MACE-MPA-0 (machine-learned potential) gives ordered Hf0.5Zr0.5Mo2 (space group F-43m, no. 216) a wavenumber of the lowest-lying optical phonon at the Brillouin zone centre (negative if imaginary) of 104.1 1/cm. DFT-PBE gives InYN2 (space group P4/nmm, no. 129) (biaxially strained by +1.5% in the (001) plane) a wavenumber of the lowest-lying optical phonon at the Brillouin zone centre (negative if imaginary) of 56.18 1/cm. DFT-PBE gives Al3PAs2 (space group Imm2, no. 44) a wavenumber of the lowest-lying optical phonon at the Brillouin zone centre (negative if imaginary) of 95.91 1/cm and a direction-averaged optical dielectric constant of 9.057. DFT-PBE gives PbF2 (space group Fm-3m) (+4.5% shear strain between [110] and [001]) a wavenumber of the lowest-lying optical phonon at the Brillouin zone centre (negative if imaginary) of 82.93 1/cm, a direction-averaged optical dielectric constant of 3.292 and a zero-frequency electronic refractive index (directional average) of 1.815. As measured, unstrained PbF2 (fluorite, Fm-3m) has an electronic permittivity of 2.9 (approximate value) and a refractive index of 1.755 (single crystal, at 700 nm). DFT-PBE predicts that ordered Al0.5Ga0.5P (space group R3m, no. 160) has a wavenumber of the lowest-lying optical phonon at the Brillouin zone centre (negative if imaginary) of 93.75 1/cm. PET-OMat-S (machine-learned potential) predicts that Ni2InLaO6 (space group R3, no. 146) has a wavenumber of the lowest-lying optical phonon at the Brillouin zone centre (negative if imaginary) of 108.2 1/cm. MACE-MPA-0 (machine-learned potential) predicts that ordered Hf0.5Ti0.5VN2 (space group P2/m, no. 10) has a wavenumber of the lowest-lying optical phonon at the Brillouin zone centre (negative if imaginary) of -78.03 1/cm. DFT-PBEsol predicts that CSi3 (space group P3m1, no. 156) has a wavenumber of the lowest-lying optical phonon at the Brillouin zone centre (negative if imaginary) of 94.64 1/cm. DFT-PBE predicts that zinc-blende GaAs (biaxially strained by +1.5% in the (001) plane) has a wavenumber of the lowest-lying optical phonon at the Brillouin zone centre (negative if imaginary) of 256.3 1/cm. MACE-MPA-0 (machine-learned potential) gives Hf4ZnPbC2 (space group P-6m2) a wavenumber of the lowest-lying optical phonon at the Brillouin zone centre (negative if imaginary) of 44.41 1/cm. PET-OMat-S (machine-learned potential) predicts that ordered Sc0.4Al0.2Ga0.4N (space group R3m, no. 160) has a wavenumber of the lowest-lying optical phonon at the Brillouin zone centre (negative if imaginary) of 84.59 1/cm. DFT-PBEsol predicts that NbLiO2 (space group P63/mmc, no. 194) (biaxially strained by -0.5% in the (11-20) plane) has a wavenumber of the lowest-lying optical phonon at the Brillouin zone centre (negative if imaginary) of 72.45 1/cm, a direction-averaged optical dielectric constant of 8.553 and a zero-frequency electronic refractive index (directional average) of 2.925. PET-MAD-S 1.6 (machine-learned potential) predicts that ordered Hf0.5Ti0.5O2 (space group P21/c, no. 14) (uniaxial [100] strain of +1%) has a wavenumber of the lowest-lying optical phonon at the Brillouin zone centre (negative if imaginary) of -152.3 1/cm. DFT (LDA) predicts that 2H-InCuO2 (space group P63/mmc, no. 194) (biaxially strained by -1.2% in the (0001) plane) has a wavenumber of the lowest-lying optical phonon at the Brillouin zone centre (negative if imaginary) of 37.88 1/cm. MACE-MPA-0 (machine-learned potential) gives CoMn2AuO4 (space group Pmmm, no. 47) a wavenumber of the lowest-lying optical phonon at the Brillouin zone centre (negative if imaginary) of 48.71 1/cm. Tersoff (force field) predicts that Ge3Si5 (space group Cmm2) has a wavenumber of the lowest-lying optical phonon at the Brillouin zone centre (negative if imaginary) of 172.3 1/cm. DFT-PBEsol gives CuCdO2 (space group P4/mmm, no. 123) a wavenumber of the lowest-lying optical phonon at the Brillouin zone centre (negative if imaginary) of 96.87 1/cm. PBE+D4 predicts that rock-salt LiCl (space group Fm-3m) (-1% biaxial strain in the (001) plane) has a wavenumber of the lowest-lying optical phonon at the Brillouin zone centre (negative if imaginary) of 174.2 1/cm. DFT-PBE gives ordered PbS0.25Se0.75 (space group P4/mmm, no. 123) (uniaxial [001] strain of -1.5%) a wavenumber of the lowest-lying optical phonon at the Brillouin zone centre (negative if imaginary) of -39.28 1/cm. MACE-MPA-0 (machine-learned potential) gives Zn2SrPAs (space group P3m1, no. 156) a wavenumber of the lowest-lying optical phonon at the Brillouin zone centre (negative if imaginary) of 73.18 1/cm. MACE-MPA-0+D3(BJ) (machine-learned potential) gives 1T-HfS2 (biaxially strained by +3% in the (0001) plane) a wavenumber of the lowest-lying optical phonon at the Brillouin zone centre (negative if imaginary) of 155.3 1/cm. DFT-PBE predicts that α-Zr (uniaxial [11-20] strain of -1%) has a wavenumber of the lowest-lying optical phonon at the Brillouin zone centre (negative if imaginary) of 73.79 1/cm. r²SCAN+D3(BJ)-ATM gives CaTiO3 (space group P4mm) (on the lattice of SrTiO3) a wavenumber of the lowest-lying optical phonon at the Brillouin zone centre (negative if imaginary) of 48.02 1/cm, a direction-averaged optical dielectric constant of 5.171, a zero-frequency electronic refractive index (directional average) of 2.274 and a birefringence Δn (n_e − n_o) of -0.067. As measured, unstrained CaTiO3 (perovskite, Pnma) has an electronic permittivity of 6.3, a refractive index of 2.4 (at 589 nm, mean index, synthetic) and a size of the birefringence of 0.017 (at 589 nm). PET-OMat-S+D3(BJ) (machine-learned potential) predicts that TiO2 (space group P42/nmc, no. 137) (using the ZrO2 cell parameters) has a wavenumber of the lowest-lying optical phonon at the Brillouin zone centre (negative if imaginary) of -135.2 1/cm. PET-OMat-S (machine-learned potential) predicts that AlGaInP3 (space group P3m1, no. 156) has a wavenumber of the lowest-lying optical phonon at the Brillouin zone centre (negative if imaginary) of 58.03 1/cm. EAM (force field) predicts that WTa (space group Cmmm, no. 65) (uniaxial [100] strain of -3%) has a wavenumber of the lowest-lying optical phonon at the Brillouin zone centre (negative if imaginary) of 95.09 1/cm. PET-OMat-S (machine-learned potential) gives ordered IrPdGe0.25Si1.75 (space group Pm, no. 6) a wavenumber of the lowest-lying optical phonon at the Brillouin zone centre (negative if imaginary) of 59.11 1/cm. PET-OMat-S (machine-learned potential) gives ordered Mg0.5Cd0.5CoO2 (space group P3m1, no. 156) (remark: not the ground state) a wavenumber of the lowest-lying optical phonon at the Brillouin zone centre (negative if imaginary) of 26.13 1/cm. DFT-PBE gives cubic perovskite SnMgO3 a wavenumber of the lowest-lying optical phonon at the Brillouin zone centre (negative if imaginary) of -250.3 1/cm and a direction-averaged optical dielectric constant of 4.348. SevenNet-0 (machine-learned potential) predicts that Al2Ru (space group P-3m1, no. 164) has a wavenumber of the lowest-lying optical phonon at the Brillouin zone centre (negative if imaginary) of 126.8 1/cm. PET-OMat-S (machine-learned potential) gives ordered AlP0.5Sb0.5 (space group P-4m2, no. 115) (uniaxial [100] strain of +1.2%) a wavenumber of the lowest-lying optical phonon at the Brillouin zone centre (negative if imaginary) of 96.07 1/cm. PBE+D3(BJ) gives ordered Zn0.25Cd0.75Se (space group I-42m, no. 121) (uniaxial [110] strain of -1.6%) a wavenumber of the lowest-lying optical phonon at the Brillouin zone centre (negative if imaginary) of 29.87 1/cm.